{"compound": "amorphous AlHfZrOx (Al:Hf:Zr = 37:35:28)", "method": "r2SCAN with HSE06's shift", "remark": "a learned potential made the glass", "computed optical gap E_opt from Tauc extrapolation [eV]": 5.45, "n at 633 nm": 1.990}
{"compound": "Zr–Ni–Y glass (57 at.% Zr, 31 at.% Ni and 12 at.% Y)", "method": "r2SCAN", "remark": "a learned potential made the glass", "gravimetric density [g/cm3]": 6.696, "mean number of nearest neighbours": 12.2, "bond length averaged over all bonds [Å]": 3.055, "formation energy [eV per atom]": -0.151}
{"compound": "amorphous Co79P21", "method": "r2SCAN", "remark": "a learned potential made the glass", "gravimetric density [g/cm3]": 8.099, "mean number of nearest neighbours": 11.9, "bond length averaged over all bonds [Å]": 2.474, "formation energy [eV per atom]": -0.112}
{"compound": "Co–Fe–Mo–Nb glass (40 at.% Co, 38 at.% Fe, 12 at.% Mo and 10 at.% Nb)", "method": "r2SCAN", "remark": "a learned potential made the glass", "gravimetric density [g/cm3]": 8.640, "mean number of nearest neighbours": 12.6, "bond length averaged over all bonds [Å]": 2.626, "formation energy [eV per atom]": 0.150}
{"compound": "amorphous SiCN (atomic ratio Si:C:N = 45:9:46, 2.861 g/cc)", "method": "r2SCAN with HSE06's shift", "remark": "a learned potential made the glass; this method failed a lab check: refractive index", "n at 633 nm": 2.261}
{"compound": "amorphous Si-Ca-O-N (cation ratio Si:Ca = 51:49, N/(N+O) = 0.33)", "method": "r2SCAN with HSE06's shift", "remark": "a learned potential made the glass", "computed optical gap E_opt from Tauc extrapolation [eV]": 4.89, "n at 633 nm": 1.794}
{"compound": "amorphous PbNbHfBiOx (Pb:Nb:Hf:Bi = 45:27:20:8)", "method": "r2SCAN", "remark": "a learned potential made the glass", "static relative permittivity": 23.9}
{"compound": "amorphous As–Sb–Se (30 at.% As, 27 at.% Sb and 43 at.% Se)", "method": "r2SCAN with HSE06's shift", "remark": "a learned potential made the glass", "n at 1550 nm": 3.607}